Calculated properties

r2SCAN on HSE06 geometries gives the O_i-H_i complex in baddeleyite-type HfO2 (charge 0, spin 1/2, about C1 symmetry, nucleus: Hf with 8 O at 2.04 to 2.30 Å, 2.18 Å from the atom with the most spin) (remark: this charge is never the stable one; the isotropic part lacks core polarization) an isotropic component of the ¹⁷⁷Hf hyperfine tensor of -22.1 MHz and a ¹⁷⁷Hf dipolar HFC A_dip (A∥ = A_iso + 2A_dip) of -0.86 MHz.